Simulation summary

[r²SCAN] rhombohedral Hf₃MnCo₈ (space group R3m), neutral Co vacancy (V(Co)): vacancy-induced change in total magnetic moment = -0.39 Bohr magnetons